4H-Ge / Tersoff (force field) / G_H: 58.08 GPa / E_Hill: 138.8 GPa / elastic constant C11: 156.7 GPa / elastic constant C12: 39.47 GPa / elastic constant C13: 31.28 GPa / elastic constant C33: 164.9 GPa; vs expt.: Ge (Fd-3m): shear modulus = 54.8 GPa, Young's modulus = 131.6 GPa (isotropic aggregate from single-crystal elastic constants)
ordered Mg0.625Zn0.375S (R3m, #160), at a pressure of 5 GPa / DFT-PBE / computed energy band gap: 0.70 eV
BaPbZr2O6 (P4/mmm) / DFT-HSE06 / computed energy band gap: 4.60 eV
Ti2Fe4SnC (P4/mmm, #123), -3.6% equibiaxial strain in (100) / DFT-PBE (remark: doubtful: it includes the strain energy of another functional's geometry) / energy relative to the unstrained structure: 85.14 meV/atom
Na4Au2CS (Amm2, #38) / PET-OMAD-S (machine-learned potential) / lowest optical-branch frequency at the BZ center (negative for an imaginary mode): 29.68 1/cm
CaCdO2 (P4/mmm, #123), +3.6% equibiaxial strain in (001) / PET-OMAD-S (machine-learned potential) / energy relative to the unstrained structure: 22.03 meV/atom / average in-plane stress (tensile positive): 6.784 GPa
CoNi7Al8 (Pmmm, #47), -0.5% equibiaxial strain in (001) / DFT-PBE / mean atomic volume: 12.0 A^3/atom
Sn5Ge5Si2 (Cm) / PET-OMat-S (machine-learned potential) / K_0: 48 GPa
GaSe, nanosheet, biaxially strained in plane by +2% / PET-OMat-S (machine-learned potential) / energy relative to the unstrained structure: 6.368 meV/atom / avg. in-plane σ_2D (tension > 0): 1.536 N/m
ScInO3 (R32, #155), +3% equibiaxial strain in (0001) / mBJ / electron band mass: 0.48 m0
NiCuAl (I4mm, #107), (100) plane strained biaxially by +2%, remaining dimensions unchanged / PET-OMat-S (machine-learned potential) / energy relative to the unstrained structure: 8.494 meV/atom / average in-plane stress (tensile positive): 5.407 GPa
CaPd2Si2 (I4/mmm, #139) / PET-OMAD-S (machine-learned potential) / mean atomic volume: 17.0 A^3/atom